Calculated properties

Within r2SCAN, TaNbW10 (P-1) is found to have a volumetric mass density of 18.05 g/cm3, a mean nearest-neighbor separation of 2.742 angstrom, a cell parameter a of 5.289 angstrom, a b-axis lattice constant of 6.365 angstrom, a lattice parameter c of 6.949 angstrom and an average distance between Ta and its 8 nearest neighbours of 2.779 angstrom.